Q: What does GGA-PBEsol give for interstitial O at the coincidence interface of CoAl(110) with Si-terminated 3C-SiC(111) (one solute atom per 0.90 nm², matched at 8:11 surface cells, rotated by 12.4°, SiC strained by 3.1% and -3.3%) (remark: not checked against measurements; an idealized interface, with no sites tried inside the SiC; the host has moments that may be an artifact; the interface was relaxed in a higher electronic state)?
A: The lowest segregation energy relative to an interstitial site in bulk CoAl (negative = favored) is -3.34 eV.